Calculated properties

We ran HSE on the (010) surface of Ca6S5 (C2/m) (11.9 Å film) and found that its E_vac − E_VBM is 3.46 eV.
We ran r²SCAN on the (010) surface of Ga2BP3 (Cm) (10.9 Å film) and found that its E_vac − E_VBM is 5.41 eV.